Calculated properties

cubic strontium fluoride (111), 16.6 Å thin film
functional: PW91
calculated minimum vertical band gap: 6.742 eV

Al2AsSb in P3m1, (11-20) surface, 8.4 Å film
functional: PBEsol
calculated minimum vertical band gap: 1.381 eV

rhombohedral Ge₂SiSn (11-20) in R3m, film thickness: 4.1 Å, termination: H
functional: PBEsol
calculated minimum vertical band gap: 1.950 eV

trigonal SSeZr in P3m1, two-dimensional structure, thickness of 3 layers
functional: PBE+D3(BJ)
calculated minimum vertical band gap: 1.170 eV

orthorhombic O₄SiSn in C222₁
functional: PBE0@PBE
calculated minimum vertical band gap: 5.529 eV

trigonal AsGaInSb (11-20) in P3m1, 8.5 Å thin film
functional: PBEsol
calculated minimum vertical band gap: 1.152 eV

Ruddlesden-Popper Ba₂O₄Zr in I4/mmm
functional: HSE06@PBE
calculated minimum vertical band gap: 5.137 eV

trigonal AsGa₂P in P3m1
functional: HSE06@PBE
calculated minimum vertical band gap: 1.623 eV
lab value: GaP0.5As0.5 (alloy, F-43m): smallest direct gap = 2.04 eV (polycrystal, 1e+17 carriers per cm³, 300 K, electroreflectance)